First-principles data

DFT (r2SCAN) run on alpha-alumina, Ga_Al–F_O complex, charge +1 (remark: such values missed their lab check) finished: O 1s XPS binding energy shift from the pristine host (initial-state approximation, one atom 2.0 Å away from the defect center) = 0.88 eV, O 1s BE(defective) − BE(pristine), initial state only, 2-atom mean for the lower-valued of 2 kinds of site at 2.1 Å from the defect centre = 0.70 eV, initial-state O 1s core-level binding energy shift relative to the pristine crystal for an atom 2.1 Å from the defect center (higher value of 2 inequivalent site types at that distance) = 0.78 eV, O 1s XPS binding energy shift from the pristine host (initial-state approximation, one atom 2.8 Å away from the defect center) = 0.49 eV, O 1s XPS binding energy shift from the pristine host (initial-state approximation, one atom 2.9 Å away from the defect center) = 0.76 eV, oxygen 1s initial-state core-level shift (CLS) in binding energy with respect to the pristine crystal, for the one atom with the lower value among 2 inequivalent types 3.2 Å from the center of the defect = 0.46 eV